Computed values

According to LAK with a full core hole on r2SCAN geometries, an O atom (neighbours Ga at 1.83 Å (which has 4 O), Zn at 1.87 Å (4 O), In at 2.18 Å (6 O)) in InGaZnO4 in the amorphous state (defect-free quenched configuration #2, spectral broadening 1 eV, measured ZnO peak used as the energy calibration standard) (remark: not checked against measurements; a learned potential made the glass) has an O K-edge XAS peak cross-section (1st of 4 peaks) of 0.78 Mb, a X-ray absorption cross-section σ at the 2nd of 4 O K-edge peaks of 0.98 Mb, an O K-edge absorption cross section at the 3rd of 4 peaks of 0.42 Mb and an oxygen K-edge X-ray absorption cross section at peak 4 of 4 of 0.40 Mb.